1. MnFePt2 (I-4m2, No. 119): DFT-PBE magnetization M 0.1 μB per atom
2. GdYN2 (P-6m2, No. 187), at a pressure of 10 GPa: AM05+U magnetization M 1.8 μB per atom
3. ScFeO3 (R3m, No. 160): revTPSS magnetization M 0.5 μB per atom
4. Sr2MnFeO6 (P4/mmm, No. 123), (100) biaxial strain, ε = +1.6%: DFT-r2SCAN magnetization M 0.7 μB per atom
5. CuFe5Se6 (P-3m1), -3% uniaxial strain along [11-20]: DFT-PBE magnetization M 0.7 μB per atom
6. Fe2CoPt3Ni2 (Cmmm, No. 65): WC magnetization M 1.3 μB per atom
7. Zr2Fe3Ga (P6_3/mmc, No. 194): DFT-PBE magnetization M 0.6 μB per atom
8. MnFeNi2P2 (Pmn2_1, No. 31), -1% [100] uniaxial strain: DFT-PBE magnetization M 0.5 μB per atom
9. Hf3VCN3 (Amm2, No. 38), +1.5% shear, axes [010] and [001]: LAK magnetization M 0.3 μB per atom
10. BaGdSi4 (Immm, No. 71), (010) biaxial strain, ε = -1%: DFT-PBEsol magnetization M 1.1 μB per atom
11. Ba2FeNbO6 (P4/mmm): DFT-PBEsol magnetization M 0.4 μB per atom
12. CrMnSi2 (P21), +3% uniaxial strain along [010]: DFT-PBE magnetization M 0.5 μB per atom